[PBEsol] δ′-dititanium nitride, under biaxial strain of -2% in the (100) plane (remark: without LO-TO splitting): highest phonon wavenumber at q = 0 (without LO–TO splitting) = 697 cm-1
[r²SCAN] CGe4Sn3 (P3m1, no. 156), [0001] axis strained by +2%, remaining dimensions unchanged: lowest Γ-point phonon frequency excluding acoustic modes (imaginary reported as negative) = 38.57 cm-1
[SevenNet-l3i5 (machine-learned potential)] Al2O7Si2 (C2/m, no. 12): Hill shear modulus = 66.53 GPa, Young's modulus (Voigt–Reuss–Hill average) = 178.3 GPa, Poisson's ratio from the Hill-averaged bulk and shear moduli = 0.340, isotropic aggregate V_P = 9.069 km/s, transverse wave speed c_T in a polycrystalline solid = 4.464 km/s, θ_D from elastic constants = 691.6 K
[r²SCAN+rVV10] BiSb2ScTe6 (R3m, no. 160): formation energy from the elements = -0.48 eV atom⁻¹
[PBEsol] CsBi2F7 (Cmmm), +0.75% uniaxial strain along [001] (remark: without LO-TO splitting): highest phonon wavenumber at q = 0 (without LO–TO splitting) = 445 cm-1
[GLLB-SC] CdSTe2Zn2 (I-4m2, no. 119), [001] axis strained by +3%, remaining dimensions unchanged: theoretical E_gap = 1.31 eV
[BEEF-vdW] nickel selenide (R-3m, no. 166) (remark: without LO-TO splitting): highest phonon wavenumber at q = 0 (without LO–TO splitting) = 255 cm-1
[HSE06] ZrHfRu2 (Fm-3m), on the lattice of ZrNbRu2: density of states within about 0.2 eV of the Fermi energy = 0.146 states/eV per atom
[MACE-MPA-0 (machine-learned potential)] AgAlAu2 (R-3m, no. 166): bulk elastic modulus = 84 GPa
[WC] Cd3S3Se2Sn2 (R3m, no. 160), under an applied pressure of 2 GPa: theoretical E_gap = 0.00 eV
[PET-OMAD-S (machine-learned potential)] alpha-cristobalite germania, under biaxial strain of +1% in the (110) plane: strain energy = 0.342 meV/atom, average in-plane stress (σ_xx + σ_yy)/2 (tensile > 0) = 0.389 GPa
[r²SCAN] Al2Ga2N3P (Cmm2, no. 35), under biaxial strain of +0.5% in the (001) plane: lowest Γ-point phonon frequency excluding acoustic modes (imaginary reported as negative) = 154.6 cm-1
[HSE06] LiCo2P2 (I4/mmm), on the lattice of MgCo2P2: density of states within about 0.2 eV of the Fermi energy = 0.183 states/eV per atom
[r²SCAN] CuIn5S4Se4 (P-42m): volume per atom = 26.6 A^3/atom
[LC-ωPBE] Na2ThAs2 (P-3m1): stiffness matrix element C33 = 70.34 GPa, stiffness matrix element C44 = 31.25 GPa, Poisson's ratio from the Hill-averaged bulk and shear moduli = 0.234, isotropic aggregate V_P = 4.183 km/s, transverse wave speed c_T in a polycrystalline solid = 2.466 km/s, θ_D from elastic constants = 275.4 K
[r²SCAN] NiSn4 (Fmmm, no. 69): volume per atom = 23.7 A^3/atom